Computed values

Formula, System, Theory, Result
post-reaction complex of the ligand exchange InHCl2 + AlH3 → InH2Cl + AlH2Cl in the gas phase, singlet state, ωB97X-D3(BJ), d(In–Cl) for the bond broken by the reaction 4.16 Å; In-Cl Mayer bond order (bond broken by the reaction) 0.00; d(Al–H) for the bond broken by the reaction 3.98 Å; Al-H Mayer bond order (bond broken by the reaction) 0.00; In-H internuclear distance for the bond formed in going from reactants to products 1.70 Å; Mayer bond order of the In–H bond formed in the reaction 0.96
the transition state of the gas-phase ligand exchange GeCl4 + In(CH3)3 → GeCl3CH3 + In(CH3)2Cl, singlet path, ωB97X-D3(BJ), interatomic distance R(In-Cl) of the incipient bond 2.66 Å; Mayer bond order of the incipient In···Cl bond 0.31